## Pb2CdO2F2 in C2/m
r2SCAN+rVV10 results
shortest Cd–O bond length: 2.15 Å
shortest Pb–O bond length: 2.29 Å
shortest Cd–F bond length: 2.36 Å

## orthorhombic CsSbPoO6 in Imma, #74
HSE06 results
theoretical direct gap E_g^dir: 1.32 eV
theoretical SOC-corrected band gap: 1.20 eV
theoretical lowest direct energy gap with spin–orbit effects: 1.36 eV

## cubic strontium nickelate in Pm-3m, #221
r2SCAN+U results
real relative permittivity (n² − k²) at 633 nm: -2.6
imaginary part of the relative permittivity at 633 nm: 4.9

## TlSbO2 in C2/c
HSE06 results
theoretical E_gap: 1.78 eV